DFT-r2SCAN run on Hg6SeTe5 (space group P3m1) finished: E_form = -0.19 eV atom⁻¹
DFT-r2SCAN run on AlScN2 (space group P-3m1) finished: E_form = -1.76 eV atom⁻¹
AM05 run on AlHfSi (space group P-62m) (remark: doubtful: it includes the strain energy of another functional's geometry) finished: E_form = -0.53 eV atom⁻¹
DFT-r2SCAN run on Y6Si3Te2S (space group C2/m) finished: E_form = -1.34 eV atom⁻¹
DFT-HSE06 run on Pd2B (space group I4/mcm) finished: E_form = -0.18 eV atom⁻¹
optB86b-vdW run on InSc5 (space group P-62m) finished: E_form = -0.14 eV atom⁻¹
r2SCAN+SOC run on AgAuCaMg (space group F-43m) finished: E_form = -0.47 eV atom⁻¹
DFT-PBEsol run on InMgCsBr2Cl4 (space group C2) finished: E_form = -1.59 eV atom⁻¹
revTPSS run on ZnRuBaGe2 (space group I-4m2) finished: E_form = -0.33 eV atom⁻¹
OFR2 run on Rh3Sc2Ge (space group R-3m) (remark: doubtful: it includes the strain energy of another functional's geometry) finished: E_form = -0.86 eV atom⁻¹
DFT-PBEsol run on GaBP2 (space group P-4m2) finished: E_form = -0.20 eV atom⁻¹
BEEF-vdW run on In4AlAs5 (space group R3m) finished: E_form = -0.25 eV atom⁻¹
TM run on Y6NiPdAg4 (space group C2/m) finished: E_form = -0.34 eV atom⁻¹
DFT-r2SCAN run on RbCsTe (space group F-43m) finished: E_form = -1.22 eV atom⁻¹
HSE06+D3(BJ) run on TiZr2S2Se4 (space group C2/m) (remark: doubtful: it includes the strain energy of another functional's geometry) finished: E_form = -1.53 eV atom⁻¹
DFT-HSE06 run on Mo4N3 (space group R-3m) finished: E_form = -0.04 eV atom⁻¹